{"formula": "gas-phase dissociative electron attachment e⁻ + MgH(NEtMe) → Mg(NEtMe)⁻ + H", "xc": "B2GP-PLYP-D3(BJ)//ωB97X-D3(BJ)", "remark": "not checked against measurements", "thermochemical onset at 0 K [eV]": 1.85}
{"formula": "gas-phase ion-pair dissociation e⁻ + GaClBr → GaCl⁺ + Br⁻ + e⁻", "xc": "ωB97M-V//ωB97X-D3(BJ)", "remark": "not checked against measurements", "thermochemical onset at 0 K [eV]": 8.06}
{"formula": "gas-phase ion-pair formation e⁻ + SiMeBr2 → SiMeBr⁺ + Br⁻ + e⁻", "xc": "PBE0-D3(BJ)//ωB97X-D3(BJ)", "remark": "not checked against measurements", "thermochemical onset at 0 K [eV]": 7.90}
{"formula": "gas-phase ion-pair formation e⁻ + GaMe2(NH3) → GaMe(NH3)⁺ + CH3⁻ + e⁻", "xc": "PBE0-D3(BJ)//ωB97X-D3(BJ)", "remark": "not checked against measurements", "thermochemical onset at 0 K [eV]": 8.29}
{"formula": "TaHF + H⁻ channel of DEA to gaseous TaH₂F", "xc": "CCSD(T)//ωB97X-D3(BJ)", "remark": "not checked against measurements; a ground state's spin is unsure", "thermochemical onset at 0 K [eV]": 2.58}
{"formula": "e + Co(CO)(NO)(PH₃) → CO + Co(NO)(PH₃)+ + 2e (dissociative ionization, gas phase)", "xc": "ωB97M-V//ωB97X-D3(BJ)", "remark": "not checked against measurements; unsure, as CCSD(T) disagrees; spin-contaminated; a ground state's spin is unsure", "thermochemical onset at 0 K [eV]": 7.68}
{"formula": "e + Ru(CO)(NH₃) → CO + Ru(NH₃)+ + 2e (dissociative ionization, gas phase)", "xc": "CCSD(T)//ωB97X-D3(BJ)", "remark": "not checked against measurements; a large triples correction", "thermochemical onset at 0 K [eV]": 8.46}
{"formula": "gas-phase dissociative electron attachment e⁻ + GeMe3Et → GeMe3⁻ + C2H5", "xc": "PBE0-D3(BJ)//ωB97X-D3(BJ)", "remark": "not checked against measurements", "thermochemical onset at 0 K [eV]": 2.05}